Computed values

formula, space group, system, theory, calculated E_gap [eV]
(010) GaAlSe3 surface, No. 8, 3.8 Å thick, DFT-PBEsol, 0.93